First-principles data

Within r2SCAN+rVV10, the etch step (*O)SiF3 + CH3F(g) → *OCH3 + SiF4(g) (CH3F breaking the last Si-O back bond; once the site has reacted with 2 HF) on α-cristobalite SiO₂(101) with an F coverage of 4.9 nm⁻² (1.63 nm² cell) is found to have an O-C distance of the newly formed bond in the product of 1.45 Å.